{"formula": "NpLi4O5", "sg": "I4/m, No. 87", "xc": "r²SCAN+U", "enthalpy of formation [eV/atom]": -2.60}